TaW₃S₂Se₆ [P3m1], bismuth replacing sulfur (site 2 of 2), 1 out of 6 | r2SCAN | density of states within about 0.4 eV of the Fermi level: 0.315 states/eV per atom
Mg₂Pt₉Sn [P4/mmm], neutral vacancy on the platinum sublattice (site 3 of 4), supercell size: 24 atoms, reference: pure elements | optPBE-vdW | formation energy: 1.82 eV
CaSb₂O₄ [C2/m], sheet, 2 ML | LDA | calculated band gap: 2.59 eV
Pt5Ni7 [C2/m], (001) surface, 5.5 Å film | r2SCAN | density of states within about 0.2 eV of the Fermi level: 0.942 states/eV per atom | spin polarisation near the Fermi level: -57.80 % | largest spin moment on one atom: 1.082 μB
NbFeIr₂ [P4/mmm], neutral iron on the niobium site, supercell of 32 atoms | r2SCAN | density of states within about 0.4 eV of the Fermi level: 0.744 states/eV per atom | spin polarisation near the Fermi level: -26.08 % | net spin moment of the cell: 25.72 μB | largest spin moment on one atom: 3.340 μB
HfCu₈In₃ [P3m1], neutral vacancy on the indium sublattice (next to 12 Cu and 4 In), supercell size: 36 atoms, reference: pure elements | MACE-MPA-0 (machine-learned potential) | formation energy: 0.62 eV
RuRhCo [I4mm] | HISS (remark: doubtful: the cells may be in different spin or electronic states, so their differences needn't come from the stated change) | largest spin moment on one atom: 2.168 μB
BiSbSeTe₂ [R3̄m] | HSE06+D3(BJ) | electron effective mass: 0.10 m_e